* yttrium platinum silicide (Y3Pt2Si3) (Cmcm), (010) surface, 10.3 Å film: HSE06 density of states within about 0.2 eV of the Fermi level 0.290 states/eV per atom